Simulation summary

Compound & Space group & System & Theory & Electronic density of states near the Fermi level (within about 0.4 eV) [states/eV per atom] \\
\hline
MgZn6Ga2 & Immm & neutral Ga self-interstitial (Ga_i), 27-atom cell & DFT (r2SCAN) & 0.277 \\